First-principles data

According to r2SCAN+rVV10 on r2SCAN geometries, (0001) cleavage through a layer of substitutional S on Ru sites in Ru (ruthenium metal) (space group No. 194) (3.95 S atoms/nm² (1 per 4 primitive surface cells), charge-neutral supercell, cleaved between atomic layers 2.13 Å apart) (remark: not checked against measurements) has a change in rigid work of separation per S atom relative to the pure crystal of -2.44 eV, an ideal cleavage strength (rigid separation, estimated at the opening where the r2SCAN stress peaks) of 31.8 GPa and a relative change in peak traction compared with the pure crystal, estimated at the r2SCAN peak opening of -24.3 %.
According to r2SCAN+rVV10 on rev-vdW-DF2 geometries, an ordered monolayer of the thiol C12H10S (R-SH → RS* + H*, R = biphenyl-4-yl, H* on a surface anion) on bare monoclinic HfO2(001) (remark: not checked against measurements; a small difference, which magnifies errors; at one density or more, includes a rearrangement of the surface) has a reaction energy per additional molecule as coverage goes from 2.53 to 3.79 nm⁻² (negative if favourable) of -2.0 eV.